Computed values

At the hybrid DFT (HSE06) level, In2Ra3O5F2 (I4/mmm, tetragonal) shows a calculated VBM–CBM gap of 2.85 eV.
At the hybrid DFT (HSE06) level, MgBaGe (P4/nmm, tetragonal) shows a calculated VBM–CBM gap of 0.00 eV.